Calculated properties

formula & case & functional & remark & result \\
\hline
pristine (110) face of RuAl & ordered monolayer of the carboxylic acid C9H18O2 (R-COOH → RCOO* + ½ H2, R = octyl), surface density 3.99 molecules per nm², 1 in each cell & optB88-vdW on rev-vdW-DF2 geometries & not checked against measurements; r2SCAN+rVV10's magnetism here may be an artefact & reaction energy per molecule (from the uncoated surface and the gas, negative if favourable) -2.32 eV \\
Cu(110) (clean surface) & ordered monolayer of the thiol C4H10S (R-SH → RS* + ½ H2, R = butyl), surface density 3.72 molecules per nm², 1 in each cell & r2SCAN+rVV10 on rev-vdW-DF2 geometries & not checked against measurements; without the metal adatoms that real thiolates bind; a thicker slab binds a little more weakly & reaction energy per molecule (from the uncoated surface and the gas, negative if favourable) -1.94 eV \\
wurtzite ZnO, clean (10-10) surface & ordered monolayer of the carboxylic acid C19H38O2 (R-COOH → RCOO* + H*, R = octadecyl, H* on a surface anion), surface density 3.98 molecules per nm², 2 in each cell & rev-vdW-DF2 & not checked against measurements & reaction energy per molecule (from the uncoated surface and the gas, negative if favourable) -3.51 eV; reaction energy per area (from the uncoated surface and the gas, negative if favourable) -14.0 eV/nm² \\
bare SnO2(110) in the rutile structure & ordered monolayer of the thiol C11H25NS (R-SH → RS* + H*, R = 11-aminoundecyl, H* on a surface anion), surface density 3.11 molecules per nm², 2 in each cell & BEEF-vdW on rev-vdW-DF2 geometries & not checked against measurements; sensitive to the slab's thickness & reaction energy per molecule (from the uncoated surface and the gas, negative if favourable) -2.23 eV \\
pristine (10-10) face of GaN & ordered monolayer of the sulfonic acid C12H26O3S (R-SO3H → RSO3* + H*, R = dodecyl, H* on a surface anion), surface density 2.43 molecules per nm², 2 in each cell & BEEF-vdW on rev-vdW-DF2 geometries & not checked against measurements & reaction energy per molecule (from the uncoated surface and the gas, negative if favourable) -4.27 eV \\
bare CoSi2(111), ending in a Si-Co-Si trilayer & ordered monolayer of the carboxylic acid C19H38O2 (R-COOH → RCOO* + ½ H2, R = octadecyl), surface density 4.1 molecules per nm², 2 in each cell & optB88-vdW on rev-vdW-DF2 geometries & not checked against measurements & reaction energy per molecule (from the uncoated surface and the gas, negative if favourable) -3.28 eV \\
pristine (110) face of RuO2 & ordered monolayer of the carboxylic acid C19H38O2 (R-COOH → RCOO* + H*, R = octadecyl, H* on a surface anion), surface density 5.1 molecules per nm², 2 in each cell & BEEF-vdW on rev-vdW-DF2 geometries & not checked against measurements; r2SCAN+rVV10's magnetism here may be an artefact; not every molecule is bonded to the surface; protons moved, so the layer isn't quite the equation's product; without spin, though the layer may be magnetic & reaction energy per molecule (from the uncoated surface and the gas, negative if favourable) -2.10 eV \\
bare Ni(111) & ordered monolayer of the phosphonic acid C11H26NO3P (R-PO(OH)2 → RPO3H* + ½ H2, R = 11-aminoundecyl), 3.85 molecules per nm², 1 per cell & optB88-vdW on rev-vdW-DF2 geometries & not checked against measurements & reaction energy per molecule (from the uncoated surface and the gas, negative if favourable) -2.86 eV \\
pristine (100) face of TiC & ordered monolayer of the carboxylic acid C13H26O2 (R-COOH → RCOO* + ½ H2, R = dodecyl), surface density 3.57 molecules per nm², 1 in each cell & rev-vdW-DF2 & not checked against measurements & reaction energy per molecule (from the uncoated surface and the gas, negative if favourable) -1.97 eV; reaction energy per area (from the uncoated surface and the gas, negative if favourable) -7.0 eV/nm²; work function of the uncoated surface 4.72 eV \\
Ag(111) (clean surface) & ordered monolayer of the thiol C11H24OS (R-SH → RS* + ½ H2, R = 11-hydroxyundecyl), surface density 4.63 molecules per nm², 1 in each cell & optB88-vdW on rev-vdW-DF2 geometries & not checked against measurements; without the metal adatoms that real thiolates bind & reaction energy per molecule (from the uncoated surface and the gas, negative if favourable) -2.07 eV \\
Ir(111) (clean surface) & ordered monolayer of the carboxylic acid C13H10O2 (R-COOH → RCOO* + ½ H2, R = biphenyl-4-yl), surface density 5.24 molecules per nm², 2 in each cell & BEEF-vdW on rev-vdW-DF2 geometries & not checked against measurements; a thicker slab probably binds a little more strongly & reaction energy per molecule (from the uncoated surface and the gas, negative if favourable) -0.55 eV \\
4H-SiC(0001), with one OH on each top Si atom & ordered monolayer of the silanetriol C7H10O3Si (O-H* + R-Si(OH)3 → O-Si(OH)2R* + H2O, R = benzyl), 4.07 molecules per nm², 2 per cell & BEEF-vdW on rev-vdW-DF2 geometries & not checked against measurements; on the hexagonally stacked one of this polytype's two terraces; the silanes aren't cross-linked & reaction energy per molecule (from the uncoated surface and the gas, negative if favourable) -0.16 eV \\
Pt(111) (clean surface) & ordered monolayer of the thiol C2H6S (R-SH → RS* + ½ H2, R = ethyl), surface density 3.75 molecules per nm², 1 in each cell & BEEF-vdW on rev-vdW-DF2 geometries & not checked against measurements & reaction energy per molecule (from the uncoated surface and the gas, negative if favourable) -1.15 eV; work function of the uncoated surface 5.91 eV \\
Re(0001) (clean surface) & ordered monolayer of the thiol C8H18S (R-SH → RS* + ½ H2, R = octyl), surface density 4.36 molecules per nm², 2 in each cell & BEEF-vdW on rev-vdW-DF2 geometries & not checked against measurements & reaction energy per molecule (from the uncoated surface and the gas, negative if favourable) -2.10 eV; work function of the uncoated surface 5.23 eV \\
bare GeO2(110) in the rutile structure & ordered monolayer of the amine C18H39N (R-NH2 → RNH2*, R = octadecyl), surface density 4.2 molecules per nm², 3 in each cell & r2SCAN+rVV10 on rev-vdW-DF2 geometries & not checked against measurements; sensitive to the slab's thickness; not every molecule is bonded to the surface & reaction energy per molecule (from the uncoated surface and the gas, negative if favourable) -2.98 eV \\
bare WC(0001), ending in W & ordered monolayer of the carboxylic acid C5H10O2 (R-COOH → RCOO* + ½ H2, R = butyl), surface density 3.9 molecules per nm², 2 in each cell & optB88-vdW on rev-vdW-DF2 geometries & not checked against measurements; a carboxylate has bent over, and binds through its carbon too & reaction energy per molecule (from the uncoated surface and the gas, negative if favourable) -2.45 eV \\
hydroxylated monoclinic HfO2(-111), with 2.3 terminal OH and 2.3 bridging OH per nm² & ordered monolayer of the silanetriol C4H12O3Si (O-H* + R-Si(OH)3 → O-Si(OH)2R* + H2O, R = butyl), 4.58 molecules per nm², 2 per cell & optB88-vdW on rev-vdW-DF2 geometries & not checked against measurements; the silanes aren't cross-linked & reaction energy per molecule (from the uncoated surface and the gas, negative if favourable) -1.58 eV \\
adsorbate-free monoclinic ZrO2(-111) surface & ordered monolayer of the sulfonic acid C4H10O3S (R-SO3H → RSO3* + H*, R = butyl, H* on a surface anion), surface density 2.25 molecules per nm², 1 in each cell & rev-vdW-DF2 & not checked against measurements & reaction energy per molecule (from the uncoated surface and the gas, negative if favourable) -3.22 eV; reaction energy per area (from the uncoated surface and the gas, negative if favourable) -7.3 eV/nm² \\
Au(111) (clean surface) & ordered monolayer of the carboxylic acid C7HF5O2 (R-COOH → RCOO* + ½ H2, R = pentafluorophenyl), surface density 3.43 molecules per nm², 2 in each cell & BEEF-vdW on rev-vdW-DF2 geometries & not checked against measurements; without the herringbone reconstruction & reaction energy per molecule (from the uncoated surface and the gas, negative if favourable) 0.19 eV; work function of the uncoated surface 5.38 eV \\
bare MgO(100) & ordered monolayer of the alcohol C18H38O (R-OH → RO* + H*, R = octadecyl, H* on a surface anion), 3.25 molecules per nm², 2 per cell & r2SCAN+rVV10 on rev-vdW-DF2 geometries & not checked against measurements; protons moved, so the layer isn't quite the equation's product & reaction energy per molecule (from the uncoated surface and the gas, negative if favourable) -2.30 eV \\
α-quartz SiO2(10-10) with 7.6 vicinal silanols per nm² & ordered monolayer of the aminosilane C14H16F17NSi (O-H* + R-SiMe2(NMe2) → O-SiMe2R* + HNMe2, R = 1H,1H,2H,2H-perfluorodecyl), surface density 2.55 molecules per nm², 2 in each cell & r2SCAN+rVV10 on rev-vdW-DF2 geometries & not checked against measurements & reaction energy per molecule (from the uncoated surface and the gas, negative if favourable) -1.37 eV \\
bare ZrN(100) & ordered monolayer of the phosphonic acid C4H11O3P (R-PO(OH)2 → RPO3H* + ½ H2, R = butyl), 3.82 molecules per nm², 2 per cell & BEEF-vdW on rev-vdW-DF2 geometries & not checked against measurements & reaction energy per molecule (from the uncoated surface and the gas, negative if favourable) -3.70 eV; work function of the uncoated surface 2.70 eV \\
H-covered diamond(111) with one H per top C site & ordered monolayer of the alkyne C10H18 (C-H* + R-C≡CH → C-CH=CHR*, R = octyl), surface density 5.21 molecules per nm², 2 in each cell & optB88-vdW on rev-vdW-DF2 geometries & not checked against measurements & reaction energy per molecule (from the uncoated surface and the gas, negative if favourable) -2.09 eV \\
bare TiO2(110) in the rutile structure & ordered monolayer of the amine C12H27N (R-NH2 → RNH2*, R = dodecyl), surface density 5.23 molecules per nm², 2 in each cell & rev-vdW-DF2 & not checked against measurements; sensitive to the slab's thickness; not every molecule is bonded to the surface & reaction energy per molecule (from the uncoated surface and the gas, negative if favourable) -1.90 eV; reaction energy per area (from the uncoated surface and the gas, negative if favourable) -9.9 eV/nm² \\
pristine (10-10) face of AlN & ordered monolayer of the phosphonic acid C11H25O3P (R-PO(OH)2 → RPO3H* + H*, R = undecyl, H* on a surface anion), surface density 4.32 molecules per nm², 2 in each cell & r2SCAN+rVV10 on rev-vdW-DF2 geometries & not checked against measurements; protons moved, so the layer isn't quite the equation's product; the molecules pull a cation off the surface, and may etch it & reaction energy per molecule (from the uncoated surface and the gas, negative if favourable) -6.83 eV \\
bare tetragonal SrTiO3(001), TiO2-ended & ordered monolayer of the phosphonic acid C4H11O3P (R-PO(OH)2 → RPO3H* + H*, R = butyl, H* on a surface anion), surface density 4.95 molecules per nm², 3 in each cell & BEEF-vdW on rev-vdW-DF2 geometries & not checked against measurements; a proton has passed between the heads, so the equation gives their average form & reaction energy per molecule (from the uncoated surface and the gas, negative if favourable) -2.09 eV \\
bare Rh(111) & ordered monolayer of the thiol C7H8S (R-SH → RS* + ½ H2, R = benzyl), 3.22 molecules per nm², 1 per cell & rev-vdW-DF2 & not checked against measurements & reaction energy per molecule (from the uncoated surface and the gas, negative if favourable) -2.43 eV; reaction energy per area (from the uncoated surface and the gas, negative if favourable) -7.8 eV/nm²; work function of the uncoated surface 5.46 eV \\
bare β-Ga2O3(010) & ordered monolayer of the sulfonic acid C18H38O3S (R-SO3H → RSO3* + H*, R = octadecyl, H* on a surface anion), surface density 1.46 molecules per nm², 1 in each cell & optB88-vdW on rev-vdW-DF2 geometries & not checked against measurements; the uncoated surface has a lower, rebuilt form & reaction energy per molecule (from the uncoated surface and the gas, negative if favourable) -5.38 eV \\
Ta(110) (clean surface) & ordered monolayer of the alkyne C20H38 (R-C≡CH → RCC* + ½ H2, R = octadecyl), surface density 4.35 molecules per nm², 1 in each cell & r2SCAN+rVV10 on rev-vdW-DF2 geometries & not checked against measurements & reaction energy per molecule (from the uncoated surface and the gas, negative if favourable) -5.78 eV; work function of the uncoated surface 5.01 eV \\
pristine (100) face of TiN & ordered monolayer of the amine C10H6F17N (R-NH2 → RNH2*, R = 1H,1H,2H,2H-perfluorodecyl), surface density 2.8 molecules per nm², 1 in each cell & BEEF-vdW on rev-vdW-DF2 geometries & not checked against measurements & reaction energy per molecule (from the uncoated surface and the gas, negative if favourable) -1.49 eV; work function of the uncoated surface 3.15 eV \\
adsorbate-free monoclinic WO3(001) surface & ordered monolayer of the phosphonic acid C11H23O3P (R-PO(OH)2 → RPO3H* + H*, R = undec-10-enyl, H* on a surface anion), surface density 1.84 molecules per nm², 1 in each cell & r2SCAN+rVV10 on rev-vdW-DF2 geometries & not checked against measurements; protons moved, so the layer isn't quite the equation's product & reaction energy per molecule (from the uncoated surface and the gas, negative if favourable) -2.85 eV \\
Ru(10-10) (clean surface) & ordered monolayer of the phosphonic acid C12H27O3P (R-PO(OH)2 → RPO3H* + ½ H2, R = dodecyl), surface density 3.49 molecules per nm², 2 in each cell & rev-vdW-DF2 & not checked against measurements & reaction energy per molecule (from the uncoated surface and the gas, negative if favourable) -3.26 eV; reaction energy per area (from the uncoated surface and the gas, negative if favourable) -11.4 eV/nm²; work function of the uncoated surface 5.05 eV \\